DFT results

Calculations on Zn-site Ir in ordered Mg0.25Zn0.75Se (space group P-43m) (alloy with an ordered atomic arrangement) with DD-RSH-CAM yield a distance from the Ir atom to its nearest neighbour, Se (charge -1) of 2.44 Å and a displacement of the Ir atom from the lattice site (charge -1) of 0.39 Å.